Simulation summary

We ran HISS on the (1 0 0) surface plane of B2 Mn2 Zr1 (I4/mmm, no. 139) (thickness t = 6.7 Å) and found that its net moment is 1.4 μB/atom.
When Mn substituting for Cr in ScCrO4 (I41/amd) (1 in 6) is calculated with r2SCAN meta-GGA, the lattice constant a is 6.770 Å, the lattice constant c is 6.057 Å, the mean distance from the doped site to its 4 nearest neighbours is 1.683 Å and the change in volume per atom is -0.155 %.
We ran HSE03 on the (101̄0) surface plane of Nb1 Ni2 (P6₃/mmc, no. 194) (thickness t = 8.2 Å) and found that its density of states within about 0.2 eV of the Fermi level is 0.931 states/eV per atom.
When Co1 Ga1 Ge1 (Pnma, no. 62) is calculated with MACE-MPA-0 (machine-learned potential), the shear modulus (Hill average) is 55.73 GPa, the Young's modulus (Hill average) is 144.0 GPa and the Poisson's ratio (Hill average) is 0.292.
When a neutral Au interstitial in AuCu5Sn3Bi3 (P3m1) (36-atom cell, from the pure elements) is calculated with r2SCAN meta-GGA, the defect formation energy is 0.1 eV.
We ran r2SCAN meta-GGA on As1 S2 Se1 Tl3 (Cm, no. 8) (remark: doubtful: the cell and its end members may not have kept one structure) and found that its energy of mixing from Tl3AsSe3 and Tl3AsS3 in the R3m structure is 1.901 meV/atom.
We ran DFT (PBEsol) on a neutral native Ni interstitial in Bi1 La1 Ni1 (F4̄3m, no. 216) (relative to the pure elements, supercell of 24 atoms) and found that its defect formation energy is 1.4 eV.
When the (1 0 0) surface plane of Si1 Ta2 (Pnma, no. 62) (thickness t = 6.7 Å) is calculated with PET-OMat-S (machine-learned potential), the surface energy is 2.9 J/m2.